Cu2GeNi2Zn3 (211) (space group Pn-3m), no spin
functional: r2SCAN meta-GGA
surface formation energy: 1.40 J/m^2

Bi3FeO12Sr2 (space group P-1)
functional: r2SCAN meta-GGA
formation enthalpy: -1.49 eV per atom

AsIn2Sb (space group I-42d)
functional: the study of doping limits (r2SCAN+rVV10, against HSE06's band edges)
depth of the n-type pinning level below the bottom of the conduction band: -0.99 eV

Li2Ag8Pb5Mg5S20 (space group I-4)
functional: r2SCAN+rVV10
V/N: 19.5 A^3/atom

O12PtSr4Ti3 (space group P4/mnc), Na replacing Sr
functional: the study of a defect (r2SCAN, against HSE06's band edges, with one trapped carrier's self-interaction removed)
E_form (mid-gap Fermi level, growth conditions favoring the defect): 0.83 eV

Al2P2SZn (space group Pmn2_1)
functional: HSE06 hybrid DFT
remark: or more
largest principal hole effective mass (HSE06): 50 mₑ

La6SnTe7 (space group P-1)
functional: r2SCAN+rVV10
formation enthalpy: -1.68 eV per atom

LuOs2Re3Ta4 (space group R-3m)
functional: RPA on RPBE's orbitals, for r2SCAN's lowest face
γ_RPA: 2.76 J/m^2

Co3GaMn2 (space group Cmmm)
functional: r2SCAN meta-GGA
total magnetic moment per atom: 0.00 Bohr magnetons per atom

CoPt8 (space group I4/mmm)
functional: r2SCAN meta-GGA
total magnetic moment per atom: 0.48 Bohr magnetons per atom

AlCuO6Si2 (space group C2/c)
functional: r2SCAN meta-GGA
V/N: 10.0 A^3/atom

Ba3KMn6O18Sr2 (10-10) (space group P6_3/mcm)
functional: r2SCAN meta-GGA
surface formation energy: 0.89 J/m^2

olivine-type Ca2GeS4
functional: HSE06 hybrid DFT
theoretical E_g: 3.70 eV

Fe2Ni13O16 (space group C2/m)
functional: HSE06 hybrid DFT
theoretical E_g: 3.19 eV

MgMo2O5 (space group Cmcm)
functional: r2SCAN+U
mass per unit volume: 4.89 g/cm3
E_hull (compound itself excluded from the hull): 95 meV/atom

O4UY (space group Fddd)
functional: r2SCAN meta-GGA
mass per unit volume: 8.40 g/cm3
cohesive energy (E_coh): 7.28 eV per atom

As2S3Y4 (space group P2/m)
functional: r2SCAN+D4
mass per unit volume: 4.40 g/cm3
E_hull (compound itself excluded from the hull): 81 meV/atom

Ba7BiZn2 (space group P1)
functional: r2SCAN meta-GGA
mass per unit volume: 4.44 g/cm3
E_hull (compound itself excluded from the hull): 45 meV/atom
cohesive energy (E_coh): 2.30 eV per atom
D(E_F): 0.64 per eV per atom

CuPd7S8 (121) (space group P-4)
functional: r2SCAN meta-GGA
H2 adsorption energy ΔE_ads in the molecular state from r2SCAN: -0.44 eV

LiCa7Te8F48 (space group I4mm)
functional: r2SCAN meta-GGA
mass per unit volume: 2.90 g/cm3
E_hull (compound itself excluded from the hull): 115 meV/atom
cohesive energy (E_coh): 4.00 eV per atom

As2PbW9 (space group P4/mmm)
functional: r2SCAN meta-GGA
V/N: 17.2 A^3/atom

LaLuO3 (space group Pnma)
functional: r2SCAN+U, at the ground state's structure
estimated depth of the Ce³⁺ 5d level below the conduction band edge: 0.58 eV

B2LaRu2 (space group Fddd)
functional: r2SCAN+rVV10
V/N: 15.0 A^3/atom

C5NZr6 (131) (space group C2/m)
functional: r2SCAN meta-GGA
vacuum work function: 3.53 eV